{"formula": "hydroxylated α-cristobalite SiO2(101) (single silanols, 4.9 OH/nm²)", "case": "band of the bend of OH bonded to Si (mixed with the Si-O stretch of OH bonded to Si; 2 modes per cell) at the reacting site before the step O-SiMe3* + ZnEt2 → O-ZnEt* + SiMe3Et (earlier: SiMe3(NMe2) binds at O-H and loses NMe2 as HNMe2), lateral cell size 1.6 nm²", "xc": "rev-vdW-DF2", "remark": "such values missed their lab check in r2SCAN+rVV10", "harmonic freq. (intensity-weighted avg.) [cm⁻¹]": 879}